Calculations on the band of the rock of CH3 bonded to Si (mixed with the antisymmetric Si-C stretch of CH3 bonded to Si; the 3rd highest in wavenumber of 3 such; one mode per cell) at the reacting site after the step O-H* + SiMe3(OMe) → O-SiMe2(OMe)* + CH4 on amorphous SiO2 with 4.1 OH per nm² (1.5 nm² cell) with rev-vdW-DF2 (remark: such values missed their lab check in r2SCAN+rVV10; one small patch, and a learned potential made the glass; the product may have lower forms) yield a harmonic frequency ω of 676 cm^-1.